Computed values

According to DD-r2SCANH with spin-orbit coupling, triclinic Zn8TeSe2S5 (P1) has a DD-r2SCANH minimum direct gap minus fundamental gap of 0.00 eV. According to DD-r2SCANH with spin-orbit coupling, trigonal SrCu2SiS4 (P3121) has a DD-r2SCANH minimum direct gap minus fundamental gap of 0.00 eV. According to DD-r2SCANH with spin-orbit coupling, rhombohedral barium titanium oxide Ba3TiO5 (R3c) has a DD-r2SCANH minimum direct gap minus fundamental gap of 0.00 eV. According to DD-r2SCANH with spin-orbit coupling, tetragonal copper magnesium sulfide Cu2Mg3S4 (P42/nmc) has a DD-r2SCANH minimum direct gap minus fundamental gap of 0.00 eV. According to DD-r2SCANH with spin-orbit coupling, tetragonal magnesium tin oxide Mg2SnO4 (P4122) has a DD-r2SCANH minimum direct gap minus fundamental gap of 0.09 eV. At the DD-r2SCANH with spin-orbit coupling level, monoclinic bismuth scandium hafnium oxide BiScHf2O8 (P2) shows a DD-r2SCANH minimum direct gap minus fundamental gap of 0.00 eV. At the DD-r2SCANH with spin-orbit coupling level, monoclinic lead hafnium oxide PbHfO4 (P2/c) shows a DD-r2SCANH minimum direct gap minus fundamental gap of 0.14 eV. According to DD-r2SCANH with spin-orbit coupling, tetragonal LaYScAlO6 (P42) has a DD-r2SCANH minimum direct gap minus fundamental gap of 0.00 eV. At the DD-r2SCANH with spin-orbit coupling level, orthorhombic calcium tin oxide Ca2SnO4 (Pbam) shows a DD-r2SCANH minimum direct gap minus fundamental gap of 0.11 eV.